When InGaS3 [Cmc21, #36] ((010) biaxial strain, ε∥ = +2.4%, ε⊥ = 0) is calculated with r²SCAN+rVV10, the hole eff. mass (directional harmonic avg.) is 0.861 m0. When CoPdSi2 [P4mm, #99] is calculated with hybrid DFT (HSE06), the theoretical electronic band gap is 0.0 eV.